[DFT (LDA)] CdZnSi2As4 (space group I-4): heat of formation = -0.10 eV/atom
[PET-MAD-S 1.6 (machine-learned potential)] Ta₅NbS₈ (space group Pm): atomic volume = 19.2 Å³ per atom
[DFT-r2SCAN] BaAl₂Sn₂ (space group P4/nmm), (100) slab, 5.1 Å film: ⟨dNN⟩ = 2.967 angstrom, distance between the top and bottom atomic planes of the slab = 2.921 angstrom, shortest interatomic distance = 2.751 angstrom
[EAM (force field)] Co₃Pt₃Ni (space group R3m), (112̄0) slab, 4.0 Å film: E_surf = 2.54 J m⁻²
[DFT-HSE06] CuGePSe (space group R3m), (112̄0) slab, 17.3 Å film (remark: doubtful): calculated Eg^dir = 0.414 eV
[DFT-PBEsol] SrCaBi₆ (space group P4/mmm), Ba dopant on a Sr site, 1 in 4: ΔE_sub = -0.20 eV
[DFT-HSE06] PtCuPS₂ (space group Cmc2₁), neutral P-on-S antisite defect (next to 2 Cu and 2 Pt), 30-atom cell: calculated max. energy gap near EF = 0.554 eV, calculated highest occupied to lowest unoccupied eigenvalue gap = 0.000 eV
[r2SCAN+D4] Mg2Zn4S3Se3 (space group Cm), neutral S-on-Se antisite (next to 4 Zn), 48-atom cell, from the pure elements (remark: doubtful: it includes the strain energy of another functional's geometry): formation enthalpy = -0.28 eV
[DFT-PBEsol] SrAuP (space group Pmmm), Te dopant on a P site, 25% Te: mean density of states in a window of roughly ±0.4 eV centred on EF = 0.308 states/eV per atom
[DFT-r2SCAN] Mg3MoN3 (space group Cmcm), Ge substituting for N (site 2 of 2), 1 in 12 (remark: doubtful: the cells may differ in a second way, such as a distortion that only some of them made, so their differences needn't come from the stated change): lattice parameter a = 8.065 angstrom, cell parameter along the b axis = 10.06 angstrom, unit-cell parameter c = 4.569 angstrom, average distance from the dopant site to its 6 nearest neighbors = 2.545 angstrom, atomic volume change ΔΩ/Ω0 = 14.52 %
[DFT-HSE06] BaPb₂F₅I (space group P4/nmm): calculated Eg^dir = 4.158 eV
[r2SCAN+rVV10] monoclinic La₂MnNiO₆, neutral missing O atom (site 1 of 3), 40-atom cell, from the pure elements: formation enthalpy = 4.35 eV
[SevenNet-0 (machine-learned potential)] ZrTi₂MoZn₂ (space group Cmmm): transverse elastic wave velocity in the polycrystal = 1.403 km/s, Debye characteristic temperature from elastic data = 186.0 K
[GFN1-xTB (tight binding)] Al₆P₅As (space group C2): transverse elastic wave velocity in the polycrystal = 3.803 km/s, Debye characteristic temperature from elastic data = 453.9 K
[DFT-PBEsol] BaCa₂Mg₂Sn₂ (space group R3̄m): bulk modulus B = 33 GPa
[DFT (LDA)] ScAgZn2 (space group Fm-3m): mean density of states in a window of roughly ±0.4 eV centred on EF = 0.390 states/eV per atom